Computed values

BiGaTeO6 (P-31c) by DFT (r2SCAN) → volume 12.8 Å³ per atom